DFT results

CH3CH2OH* dissociation to CH3CHOH* + H* on CO/Ru(0001) with 9.8 CO species/nm², lateral cell area: 1.02 nm²; harmonic transition-state theory on optB88-vdW//rev-vdW-DF2 (remark: the same calculation in rev-vdW-DF2 missed its lab check on clean surfaces' barriers; the barrier may be too high, as the path starts above the reactants' lowest state; any barrier to entering the layer is left out); log10 of the reactive uptake coefficient at 300 °C, excluding site blocking by the layer: -7.0